Q: What does r²SCAN give for AuK3H5 (I4/mcm, #140)?
A: The q_Bader(H) is -0.40 e.

Task: estimate the r²SCAN result for Ba2OsH6 (Fm-3m).
Answer: q_Bader(H) -0.50 e

Task: estimate the r²SCAN result for MnLi4H6 (Im-3m, #229).
Answer: q_Bader(H) -0.66 e

Task: estimate the r²SCAN result for Cu3BaH5 (I4/mcm, #140).
Answer: q_Bader(H) -0.46 e

Q: What does r²SCAN give for RhGdNaH6 (F-43m, #216)?
A: The q_Bader(H) is -0.43 e.

Q: What does r²SCAN give for Rh2MgH5 (P4/mmm, #123)?
A: The q_Bader(H) is -0.23 e.

Task: estimate the r²SCAN result for Ir2Ba3H12 (P-3m1, #164).
Answer: q_Bader(H) -0.39 e

Task: estimate the r²SCAN result for Rb3MnH5 (I4/mcm).
Answer: q_Bader(H) -0.67 e

Q: What does r²SCAN give for OsBaH8 (I-4m2, #119)?
A: The q_Bader(H) is -0.28 e.

Q: What does r²SCAN give for CsMgH3 (Pmmn)?
A: The q_Bader(H) is -0.81 e.